DFT results

- Sc8C4N [R-3m]: r²SCAN heat of formation -0.85 eV per atom
- Ru$_2$AgCu$_3$ [Amm2]: BLYP (remark: doubtful: it includes the strain energy of another functional's geometry) heat of formation 0.46 eV per atom